1. BiAu2CuSe4 [I-42m]: DFT (PBEsol) bulk modulus K 67 GPa
2. Ag7Al [Fm-3m]: PET-OMat-S (machine-learned potential) bulk modulus K 91 GPa
3. Ag3Au3O4 [R-3m]: SevenNet-l3i5 (machine-learned potential) bulk modulus K 43 GPa
4. CdLiRbF6 [P312]: DFT (PBEsol) bulk modulus K 25 GPa
5. In6Sr4O12Te [I-43m]: DFT (PBEsol) bulk modulus K 62 GPa
6. GaMn5 [Cmmm]: PET-OMat-S (machine-learned potential) bulk modulus K 83 GPa
7. RbPCl6 [C2/m]: DFT (PBEsol) bulk modulus K 8 GPa
8. Al2Ga3P4As [R3m]: PET-MAD-S 1.6 (machine-learned potential) bulk modulus K 76 GPa
9. Bi2Ir2SeS [P2_1]: PET-MAD-S 1.6 (machine-learned potential) bulk modulus K 129 GPa
10. Ga3Cd2LiSc6 [Immm]: DFT (PBEsol) bulk modulus K 76 GPa
11. PdIrSr2N2 [Pmmm]: DFT (PBEsol) bulk modulus K 109 GPa
12. Ni2RuMo [I-4m2]: MACE-MPA-0 (machine-learned potential) bulk modulus K 242 GPa